{"formula": "AgErTe2", "sg": "R-3m", "xc": "PBEsol+SOC", "remark": "doubtful: the cells may be in different spin or electronic states, so their differences needn't come from the stated change", "DOS within ~0.2 eV of EF [states/eV per atom]": 2.003, "maximum absolute site-resolved orbital moment m_orb [μ_B]": 3.180}
{"formula": "AlNi2Mg", "sg": "P4/mmm", "xc": "HSE12s", "DOS within ~0.2 eV of EF [states/eV per atom]": 0.396, "⟨vF⟩ [10⁵ m/s]": 6.571}
{"formula": "SnLa4P", "sg": "P4/mmm", "xc": "MS2", "DOS within ~0.2 eV of EF [states/eV per atom]": 0.884}
{"formula": "Heusler SnPd2Hf", "case": "ε_biax = -1.6% in the (001) plane", "xc": "DFT-PBEsol", "DOS within ~0.2 eV of EF [states/eV per atom]": 0.398, "⟨vF⟩ [10⁵ m/s]": 5.131, "total energy per atom referenced to zero strain [meV atom⁻¹]": -1.060, "mean in-plane stress (negative in compression) [GPa]": 0.535}